Calculated properties

Task: estimate the DFT (r2SCAN) result for the (110) face of cubic Sc2ReRu (Fm-3m, No. 225).
Answer: surface energy γ 1.30 J/m2

Q: What does G0W0 with spin-orbit coupling give for cubic Li4In3AlSi4 (P-43m, No. 215)?
A: The theoretical band gap Eg is 0.76 eV.

Task: estimate the DFT (r2SCAN) result for orthorhombic MgHfO2F2 (Cmmm, No. 65).
Answer: density ρ 6.31 g/cm^3, energy above the lowest-energy combination of other phases 135 meV per atom and cohesion energy 6.27 eV per atom

Q: What does ensemble Monte Carlo (on r2SCAN's valleys corrected by HSE06) give for LiInSe2 (Fd-3m) (bands: hse06, direction: fastest, kelvin: 300, field: 100, length: 50)?
A: The average electron velocity over the first 50 nm at 100 kV/cm is 0.66 10⁷ cm/s and the Monte Carlo electron mobility along the field is 86 cm2/V·s.